r2SCAN meta-GGA predicts that Fe13Cu2Si4 (space group Cmmm) has a formation energy from the elements of -0.2 eV per atom. r2SCAN+U gives orthorhombic TiGdSiO<sub>5</sub> (space group No. 55) a formation energy from the elements of -3.4 eV per atom. r2SCAN meta-GGA predicts that TaSbO4F2 (space group P32) has a formation energy from the elements of -2.5 eV per atom. Measurements on ZrN (Fm-3m) find a formation enthalpy of -87 kcal/mol (298 K). r2SCAN meta-GGA predicts that ZrN (space group P63/mmc) (no spin) has a formation energy from the elements of -2.0 eV per atom. r2SCAN+rVV10 gives Au (space group P63/mmc) a formation energy from the elements of 0.0 eV per atom. r2SCAN meta-GGA predicts that tetragonal SnNbTa (space group No. 129) has a formation energy from the elements of 0.0 eV per atom. r2SCAN meta-GGA gives rhombohedral OsW<sub>3</sub>Zr<sub>2</sub> (space group No. 166) a formation energy from the elements of -0.2 eV per atom. r2SCAN+rVV10 gives rhombohedral Bi<sub>3</sub>Te<sub>4</sub> (space group No. 166) a formation energy from the elements of -0.2 eV per atom. r2SCANh gives monoclinic ReMo<sub>7</sub>Mg<sub>23</sub>CuN<sub>32</sub> (space group No. 8) a formation energy from the elements of -0.9 eV per atom. r2SCAN+U predicts that Ba3Fe2TiO8 (space group P4/mmm) has a formation energy from the elements of -2.7 eV per atom. r2SCAN+rVV10 gives cubic GdLi<sub>3</sub>N<sub>2</sub> (space group No. 206) a formation energy from the elements of -0.9 eV per atom. r2SCAN meta-GGA predicts that rhombohedral Ir<sub>9</sub>LaRb<sub>10</sub>O<sub>30</sub> (space group No. 166) has a formation energy from the elements of -1.3 eV per atom. r2SCAN+rVV10 gives orthorhombic Hf<sub>2</sub>TlSe<sub>4</sub> (space group No. 63) a formation energy from the elements of -1.2 eV per atom. As measured, As2O3 (P21/c) has a formation enthalpy of -1.356 eV/atom (monoclinic, 298 K). r2SCAN+rVV10 gives claudetite (As<sub>2</sub>O<sub>3</sub>) (space group No. 14) a formation energy from the elements of -1.3 eV per atom. r2SCAN meta-GGA gives tetragonal AgPd<sub>6</sub>La (space group No. 123) a formation energy from the elements of -0.4 eV per atom. r2SCAN+rVV10 gives KPb4(AsO4)3 (space group P63) a formation energy from the elements of -1.6 eV per atom.